{"formula": "h-BN", "sg": "P63/mmc", "case": "magnesium incorporated on the boron sublattice (MgB), at the measured lattice, charge 0, spin 1/2, about C1 symmetry, nucleus: B with 3 N at 1.43 to 1.45 Å, 1.43 Å from the atom with the most spin", "xc": "PBEsol on HSE06 geometries", "isotropic ¹¹B hyperfine coupling constant [MHz]": -6.12, "¹¹B anisotropic hyperfine constant b (A∥ = a + 2b) [MHz]": 3.97, "boron-11 quadrupole coupling constant (QCC) [MHz]": 3.35, "local spin population from Voronoi analysis [electrons]": 0.010}